Formula  Symmetry  System  Theory  Density of states within about 0.2 eV of the Fermi energy [states/eV per atom]  DOS spin polarization near E_F [%]  Largest atomic spin magnetic moment [Bohr magnetons]
Y2Co5As2  P4/mmm  on the lattice of Y2Co5P2  DFT-r2SCAN  0.621  -34.32  1.600
CoPt6Sn  P4/mmm  +2% biaxial strain in the (001) plane  DFT-HSE06  0.358  -14.89  2.529